We ran r²SCAN + transition-state theory with a kT/h prefactor on model 2 of the a-SiO<sub>2</sub>/a-InGaZnO<sub>4</sub> interface with a nearby oxygen vacancy (0.5 Å into the amorphous InGaZnO4 from interface 2, total charge 0, reaction: among the atoms of the O vacancy + H2, a step that breaks In-Si, Zn-O and H-H and forms In-O, In-O, In-O, In-H, Zn-O, Zn-O and Si-H) (remark: one path at one site in one model; a more direct path may be much lower; not checked against measurements) and found that its log10 of the zero-point-corrected forward rate per second (at 125 °C) is -1.2, its log10 of the zero-point-corrected forward rate per second (at 400 °C) is 4.8, its log10 of the zero-point-corrected reverse rate per second (at 125 °C) is -13.6 and its log10 of the zero-point-corrected reverse rate per second (at 400 °C) is -2.5.
When the reaction AsH3(g) → AsH2* + H* (dissociative adsorption; AsH2 goes to the Si atom and H to the P atom) at the two atoms of one dimer (bare Si and bare P) on clean Si(001)-(2×1) surface (2.36 nm² surface cell) is calculated with rev-vdW-DF2//r²SCAN+rVV10 (remark: not checked against measurements), the reaction energy (from the separated reactants to the product) is -1.54 eV.
We ran RPA@PBEsol//r²SCAN+rVV10 on EtSH adsorbed on bare Si(100), with buckled dimers (p(2×2)) (non-dissociative adsorption, θ = 0.85 nm⁻²) (remark: the same calculation in CCSD(T)-corrected RPA+rSE missed its lab check; at best metastable, as a reacted form is lower in r2SCAN+rVV10) and found that its adsorption energy (negative if bound) is -1.14 eV.
We ran r²SCAN with HSE06 band edges on a H<sub>i</sub> center in ordered In<sub>0.125</sub>Al<sub>0.875</sub>N (Cm) (ordered alloy, chemical potentials referenced to the elemental phases) (remark: a lower state may be missing; not checked against measurements) and found that its formation energy with Fermi level in mid gap is 0.64 eV and its most stable charge with Fermi level in mid gap is 1 e.
We ran transition-state theory on optB88-vdW//r²SCAN+rVV10 on trimethylgallium adsorbed on a full inhibitor layer of aniline (bound by aniline + OH* → C6H6N* + H2O; 4.5 per nm²) on amorphous Al<sub>2</sub>O<sub>3</sub> with 7.2 OH/nm² (at a gas pressure of 10 Pa, in a 1.11 nm² simulation cell) (remark: not checked against measurements; one patch of a glass that a learned potential made; the slab has a lower form; with estimated vibrations) and found that its log10 of the equilibrium fractional coverage by the intact molecule, ignoring reactions (250 °C) is -7.9.
When the step in which adsorbed CH<sub>3</sub>N(CH<sub>2</sub>)CH<sub>2</sub>CN(CH<sub>3</sub>)CH<sub>3</sub> and adsorbed O react to give adsorbed CH<sub>3</sub>N(CH)CH<sub>2</sub>CN(CH<sub>3</sub>)CH<sub>3</sub> and adsorbed OH on Ni(111) is calculated with RPBE//rev-vdW-DF2 (remark: not checked against measurements), the reaction energy (each species adsorbed separately) is 0.33 eV.
When F on O's site in amorphous In-Ga-Zn oxide (In:Ga:Zn = 2:1:3) (at an O site originally bonded to Zn at 1.94 Å, Zn at 1.97 Å, In at 2.12 Å, In at 2.27 Å, Fermi level at the conduction band minimum, against ½F2 and ½O2) is calculated with HSE06 hybrid DFT (remark: a learned potential made the glass; not checked against measurements; one site in one model), the formation energy (charge +1) is -0.93 eV.
We ran transition-state theory on rev-vdW-DF2//r²SCAN+rVV10 on the reaction O-H* + HfCl4 → O-HfCl3* + HCl at a full inhibitor layer of butyl(dimethylamino)dimethylsilane (bound by SiMe2(nBu)(NMe2) + H* → SiC6H15* + C2H7N; 2.1 per nm²) on amorphous SiO2 with 4.1 OH per nm² (1.45 nm² cell, gas at 10 Pa) (remark: not checked against measurements; an unconfirmed saddle; one patch of a glass that a learned potential made; the separated products may be too high; the slab has a lower form; with estimated vibrations) and found that its log10 of the net rate per site in s⁻¹, ignoring competing reactions (150 °C) is -2.4, its log10 of the net rate per site in s⁻¹, ignoring competing reactions (250 °C) is -2.0 and its log10 of the net rate per site in s⁻¹, ignoring competing reactions (350 °C) is -1.7.
We ran PBEsol on r²SCAN geometries on Fe on Ir's site at the antiphase boundary on (110) in IrAl (Pm-3m) (1/2[1-11] translation, with the structure then moved off ideal parallel to the fault plane) (remark: not checked against measurements; the reference site may not be converged; the guest's magnetic state differs between sites) and found that its segregation energy (on the site nearest the fault plane, negative if bound) is 0.709 eV and its segregation energy (on the lowest site near the fault, negative if bound) is 0.247 eV.
We ran RPBE ΔSCF on r²SCAN+rVV10 geometries on a surface Ru atom (bonded to 9 Ru, and to F of the adsorbate; 1.2 Å below the adsorbate-free surface's top heavy atom; one of 3 alike) beside reacted CF (split into CO (with O from the slab, on Ru) and F (on Ru)) on O-precovered Ru(0001) (0.25 ML, hcp sites, 2×2) (θ = 0.99 nm⁻²) (remark: its lab check passed, but had no case like this; other products may be lower) and found that its core-level Ru 3d5/2 binding energy (from the Fermi level, calibrated to one measured line) is 279.85 eV and its core-level Ru 3d5/2 binding-energy shift (relative to the substrate's own line) is -0.14 eV.
We ran RPBE on Al (aluminium) (Fm-3m) (under equibiaxial tensile strain in the (110) plane, relaxed along the normal) and found that its mean in-plane true stress (at 12% biaxial strain) is 9.24 GPa.
When a C<sub>In</sub> center in ordered In<sub>0.75</sub>Al<sub>0.25</sub>As (P-43m) (alloy with an ordered atomic arrangement) is calculated with r²SCAN+rVV10, the unpaired electrons (charge +1) is 0.0, the unpaired electrons (charge 0) is 1 and the local moment on the C atom (charge 0, in its PAW sphere) is 0.12 μB.
We ran r2SCAN meta-GGA on monoclinic (P21/c) ZrO2 with Ba on 3.12% of the cation sites and compensating vacancies on 1.56% of the O sites (clamped to the polar phase's (111) plane at +1% biaxial strain, in its own lowest orientation, one quasi-random Zr31BaO63 cell) (remark: not checked against measurements) and found that its shortest edge of the pseudocubic cell is 4.978 Å, its middle edge of the pseudocubic cell is 5.150 Å and its longest edge of the pseudocubic cell is 5.340 Å.
When the dissociation of gaseous TaBr into Ta and Br atoms is calculated with PBE0-D3(BJ)//ωB97X-D3(BJ) (remark: not checked against measurements; includes a large, rough spin-orbit shift; a ground state's spin is unsure; an atom's spin-orbit lowering may be too small), the bond dissociation energy at 0 K is 3.64 eV.
We ran r2SCAN meta-GGA on an H atom (of a hydroxyl; nearest O at 0.995 and 1.63 Å; its O has In at 2.08 Å (which has 6 O), In at 2.18 Å (5 O)) at interstitial H (charge -1; as a hydroxyl; nearest metals In at 2.5 Å, Ga at 2.5 Å, In at 2.6 Å, In at 2.6 Å and In at 2.9 Å) in amorphous In-Ga oxide (In:Ga = 2:1) (remark: such values missed their lab check, which had only other elements; a learned potential made the glass; it may ionize in a larger cell; metals trap two of the electrons, and in HSE06 such forms are almost never as stable as charge +1; includes a lasting rearrangement of the glass) and found that its quadrupole coupling C_Q of ²H is 0.195 MHz and its field-gradient asymmetry η is 0.10.
When an O vacancy near the interface of amorphous La2O3 on amorphous SiO2 (0.5 Å into the amorphous La2O3 from interface 1, total charge 0, reaction: the O vacancy + H2 → 2 H on its cations) is calculated with r2SCAN meta-GGA (remark: one path at one site in one model; only H's modes are counted; not checked against measurements), the zero-point correction to the forward barrier (with hydrogen) is -0.078 eV, the zero-point correction to the forward barrier (with deuterium) is -0.055 eV, the zero-point correction to the reverse barrier (with hydrogen) is -0.051 eV, the zero-point correction to the reverse barrier (with deuterium) is -0.036 eV, the zero-point correction to the reaction energy (with hydrogen) is -0.027 eV and the zero-point correction to the reaction energy (with deuterium) is -0.019 eV.
When gaseous (CH3)2CNC(CH3)NC(CH3)3 is calculated with ωB97M-V//ωB97X-D3(BJ) (remark: not checked against measurements; the ion is at best metastable), the adiabatic electron affinity is -0.29 eV.
When monoclinic (P21/c) HfO<sub>2</sub> with La on 6.25% and Al on 6.25% of cation sites and compensating vacancies on 3.12% of O sites (fully relaxed, single Hf<sub>28</sub>La<sub>2</sub>Al<sub>2</sub>O<sub>62</sub> SQS) is calculated with r²SCAN+rVV10, the mean Born effective charge of La is 4.22 e, the mean Born effective charge of Hf is 5.07 e, the mean Born effective charge of Al is 3.31 e and the mean Born effective charge of O is -2.53 e.
We ran B2GP-PLYP-D3(BJ)//ωB97X-D3(BJ) on gaseous Ga(NCO)2 (name: bis(isocyanato)gallium) (remark: not checked against measurements) and found that its vertical ionization energy is 9.02 eV, its adiabatic ionization energy is 7.99 eV, its vertical electron affinity is 2.45 eV, its adiabatic electron affinity is 3.17 eV and its anion vertical detachment energy is 3.84 eV.
When SiCl<sub>2</sub>F adsorbed on the Si-terminated C54 TiSi<sub>2</sub>(111) surface is calculated with rev-vdW-DF2 (remark: this method missed its lab check), the formation energy (against HF(g), SiH4(g), HCl(g) and H2(g)) is -3.61 eV.
We ran LAK on r²SCAN geometries on an O atom (neighbours Ga at 1.87 Å (which has 3 O), Ga at 1.93 Å (5 O), Zn at 2.10 Å (4 O), Zn at 2.21 Å (5 O); 2.3 Å from the defect) at an O vacancy (charge +1; the missing O was bonded to 1 Ga and 2 Zn; nearest metals Ga at 1.8 Å, Zn at 2.1 Å, Zn at 2.2 Å, Ga at 2.9 Å and Ga at 3.3 Å) in a-Ga-Zn-O (cation ratio Ga:Zn = 1:1) (remark: not checked against measurements; a learned potential made the glass; this form is never the stable one in HSE06) and found that its isotropic ¹⁷O hyperfine coupling is -80.0 MHz, its principal ¹⁷O hyperfine value (smallest in size) is -62.0 MHz, its principal ¹⁷O hyperfine value (middle in size) is -63.0 MHz and its principal ¹⁷O hyperfine value (largest in size) is -114 MHz.
When C15 TaV<sub>2</sub> (Fd-3m) (r2SCAN lattice parameters and atomic positions) is calculated with r2SCAN meta-GGA, the mean Fermi velocity is 2.06 ×10⁵ m/s.
We ran G0W0 from r²SCAN + r²SCAN relaxation energies on Pt on Si's site in Si2ON2 (Cmc21) (remark: spin-orbit coupling matters here, and is left out; less sure for a partly filled d or f shell; an unsure finite-size correction; the host's gap may be too narrow; not converged with the cell's size; not checked against measurements) and found that its transition level above valence band (-2/-3) is 5.02 eV and its transition level above valence band (-3/-4) is 6.30 eV.
When the Σ27 (552)[1-10] symmetric tilt grain boundary in fcc Rh is calculated with DFT (PBEsol) (remark: the same calculation in r2SCAN missed its lab check), the grain boundary energy is 1.501 J/m².